Sc6NiTe2(11-20) slab in P-62m / DFT-r2SCAN / γ_surf: 0.98 J/m2
Li5GaGe2O8 in Pc, pair: Ga Li / a learned potential, in random cells that it relaxed and DFT didn't / chemical ordering energy from an ML potential on its own optimized structures, without DFT reoptimization: 33 meV per atom